First-principles data

Q: What does r2SCAN on HSE06 geometries give for a vacancy of Al in wurtzite AlN [P63mc] (charge -2, spin 1/2, about Cs symmetry, nucleus: N with 3 Al at 1.87 to 1.88 Å, with the most spin) (remark: in a test radical the isotropic part was over 25% off the all-electron value)?
A: The ¹⁴N isotropic hyperfine coupling constant is 49.9 MHz and the ¹⁴N anisotropic hyperfine constant b (A∥ = a + 2b) is 34.9 MHz.

Q: What does DD-PBE0 on HSE06 geometries give for a P–H defect pair (P_Si–H_i) in β-Si3N4 (charge +1, spin 1/2, about C1 symmetry, nucleus: N with 3 Si at 1.73 to 1.75 Å, 2.75 Å from the atom with the most spin) (remark: this charge is never the stable one)?
A: The ¹⁴N isotropic hyperfine coupling constant is 0.76 MHz, the ¹⁴N anisotropic hyperfine constant b (A∥ = a + 2b) is 0.83 MHz, the ¹⁴N NQCC is -2.38 MHz and the net spin within the atom's Voronoi cell is 0.011 electrons.